Simulation summary

We ran r2SCAN on Ca7Sn3O2 in Cmmm and found that its reflectance (450 nm) is 38 %, its reflectance (550 nm) is 38 %, its reflectance (633 nm) is 41 % and its reflectance (650 nm) is 41 %. When tetragonal CaGeIn2 in P4/mmm, no. 123 is calculated with r2SCAN, the reflectance (450 nm) is 73 %, the reflectance (550 nm) is 76 %, the reflectance (633 nm) is 78 % and the reflectance (650 nm) is 78 %. When tetragonal LaNiO3 in I4/mcm, no. 140 is calculated with r2SCAN+U, the reflectance (450 nm) is 14 %, the reflectance (550 nm) is 15 %, the reflectance (633 nm) is 19 % and the reflectance (650 nm) is 21 %. When monoclinic Ga4La3Rh2 in C2/m, no. 12 is calculated with r2SCAN, the reflectance (450 nm) is 49 %, the reflectance (550 nm) is 52 %, the reflectance (633 nm) is 55 % and the reflectance (650 nm) is 56 %. We ran r2SCAN+rVV10 on rhombohedral Se2Ta in R-3m, no. 166 and found that its reflectance (450 nm) is 20 %, its reflectance (550 nm) is 36 %, its reflectance (633 nm) is 49 % and its reflectance (650 nm) is 51 %. When Pd2CuAu4 in C2/m is calculated with r2SCAN, the reflectance (450 nm) is 51 %, the reflectance (550 nm) is 57 %, the reflectance (633 nm) is 61 % and the reflectance (650 nm) is 62 %. We ran r2SCAN on tetragonal LaSc in P4/mmm, no. 123 and found that its reflectance (450 nm) is 54 %, its reflectance (550 nm) is 58 %, its reflectance (633 nm) is 62 % and its reflectance (650 nm) is 62 %. We ran r2SCAN on orthorhombic Ni3Zn in Cmmm, no. 65 and found that its reflectance (450 nm) is 59 %, its reflectance (550 nm) is 64 %, its reflectance (633 nm) is 66 % and its reflectance (650 nm) is 66 %. When monoclinic Au2La3Sn4 in C2/m, no. 12 is calculated with r2SCAN, the reflectance (450 nm) is 47 %, the reflectance (550 nm) is 45 %, the reflectance (633 nm) is 47 % and the reflectance (650 nm) is 48 %. We ran r2SCAN on hexagonal CaMg14Zr in P-6m2, no. 187 and found that its reflectance (450 nm) is 78 %, its reflectance (550 nm) is 78 %, its reflectance (633 nm) is 78 % and its reflectance (650 nm) is 77 %. When Sc2Ni9Cu in P4/mmm is calculated with r2SCAN, the reflectance (450 nm) is 57 %, the reflectance (550 nm) is 58 %, the reflectance (633 nm) is 63 % and the reflectance (650 nm) is 64 %. We ran r2SCAN+rVV10 on monoclinic Ca2RhSb2 in C2/m, no. 12 and found that its reflectance (450 nm) is 37 %, its reflectance (550 nm) is 40 %, its reflectance (633 nm) is 38 % and its reflectance (650 nm) is 38 %. We ran r2SCAN on rhombohedral Ge2RhY in R-3m, no. 166 and found that its reflectance (450 nm) is 42 %, its reflectance (550 nm) is 39 %, its reflectance (633 nm) is 48 % and its reflectance (650 nm) is 50 %. We ran r2SCAN on rhombohedral CN3O4Sc8 in R-3m, no. 166 and found that its reflectance (450 nm) is 15 %, its reflectance (550 nm) is 4 %, its reflectance (633 nm) is 54 % and its reflectance (650 nm) is 59 %. When orthorhombic CaO6Pb2Pt in Cmmm, no. 65 is calculated with r2SCAN, the reflectance (450 nm) is 18 %, the reflectance (550 nm) is 20 %, the reflectance (633 nm) is 24 % and the reflectance (650 nm) is 24 %. We ran r2SCAN on Zr4AuC2Bi in P-6m2 and found that its reflectance (450 nm) is 41 %, its reflectance (550 nm) is 52 %, its reflectance (633 nm) is 52 % and its reflectance (650 nm) is 51 %. We ran r2SCAN on orthorhombic BaMg2Sn4 in Immm, no. 71 and found that its reflectance (450 nm) is 58 %, its reflectance (550 nm) is 53 %, its reflectance (633 nm) is 50 % and its reflectance (650 nm) is 51 %. When tetragonal Dy5Tl3 in I4/mcm, no. 140 is calculated with r2SCAN, the reflectance (450 nm) is 33 %, the reflectance (550 nm) is 41 %, the reflectance (633 nm) is 53 % and the reflectance (650 nm) is 54 %. We ran r2SCAN on hexagonal Mg14NiZn in P-6m2, no. 187 and found that its reflectance (450 nm) is 87 %, its reflectance (550 nm) is 86 %, its reflectance (633 nm) is 85 % and its reflectance (650 nm) is 84 %. We ran r2SCAN+rVV10 on monoclinic La4SSiTe2 in P2/m, no. 10 and found that its reflectance (450 nm) is 29 %, its reflectance (550 nm) is 26 %, its reflectance (633 nm) is 26 % and its reflectance (650 nm) is 26 %. When tetragonal Ge3Ir4La2Rh in P-4m2, no. 115 is calculated with r2SCAN, the reflectance (450 nm) is 44 %, the reflectance (550 nm) is 50 %, the reflectance (633 nm) is 51 % and the reflectance (650 nm) is 53 %. We ran r2SCAN on Y2NiSe in Cmcm and found that its reflectance (450 nm) is 36 %, its reflectance (550 nm) is 41 %, its reflectance (633 nm) is 47 % and its reflectance (650 nm) is 49 %. When Ta4CuSi in I422 is calculated with r2SCAN, the reflectance (450 nm) is 52 %, the reflectance (550 nm) is 50 %, the reflectance (633 nm) is 50 % and the reflectance (650 nm) is 51 %. When orthorhombic IrNb14Pd in Cmmm, no. 65 is calculated with r2SCAN, the reflectance (450 nm) is 56 %, the reflectance (550 nm) is 65 %, the reflectance (633 nm) is 67 % and the reflectance (650 nm) is 67 %. We ran r2SCAN on tetragonal BRh3Sn in P4/mbm, no. 127 and found that its reflectance (450 nm) is 49 %, its reflectance (550 nm) is 58 %, its reflectance (633 nm) is 59 % and its reflectance (650 nm) is 59 %. When ScZr5Ir6 in C2/m is calculated with r2SCAN, the reflectance (450 nm) is 45 %, the reflectance (550 nm) is 54 %, the reflectance (633 nm) is 57 % and the reflectance (650 nm) is 58 %. When shandite-type Ni3S2Sn2 is calculated with r2SCAN, the reflectance (450 nm) is 44 %, the reflectance (550 nm) is 47 %, the reflectance (633 nm) is 52 % and the reflectance (650 nm) is 52 %. We ran r2SCAN on Sc2ZrCu4Si4 in Immm and found that its reflectance (450 nm) is 50 %, its reflectance (550 nm) is 53 %, its reflectance (633 nm) is 48 % and its reflectance (650 nm) is 47 %. We ran r2SCAN on tetragonal CaLa2Mg in P4/mmm, no. 123 and found that its reflectance (450 nm) is 54 %, its reflectance (550 nm) is 61 %, its reflectance (633 nm) is 65 % and its reflectance (650 nm) is 65 %. We ran r2SCAN on monoclinic NiSe5Y6 in C2/m, no. 12 and found that its reflectance (450 nm) is 23 %, its reflectance (550 nm) is 25 %, its reflectance (633 nm) is 27 % and its reflectance (650 nm) is 30 %. We ran r2SCAN on tetragonal GaO6Sb2 in P42/mnm, no. 136 and found that its reflectance (450 nm) is 10 %, its reflectance (550 nm) is 6 %, its reflectance (633 nm) is 3 % and its reflectance (650 nm) is 3 %. We ran r2SCAN on tetragonal Al9MgPd2 in I41/amd, no. 141 and found that its reflectance (450 nm) is 71 %, its reflectance (550 nm) is 73 %, its reflectance (633 nm) is 73 % and its reflectance (650 nm) is 73 %.